First-principles data

| Crystal | Space group | System | Theory | Atomic shift from the bulk-truncated position perpendicular to the vicinal plane (positive toward the vacuum) [Å] | Average relative bond-length change Δd/d_bulk [%] |
|---|---|---|---|---|---|
| RuAl | Pm-3m | step along [1-10] on the (110) surface, unreconstructed, one layer high, from the vicinal (5 5 -1) surface with terraces 14.9 Å wide, lowest-energy edge termination in PBEsol at midway chemical potentials, whose least coordinated atom is Al with 7 neighbours, with 0.5 more Al atoms per period than the crystal and its terraces would have, for the Al atom with 13 neighbours within 3.09 Å | PBEsol | 0.02 | -0.1 |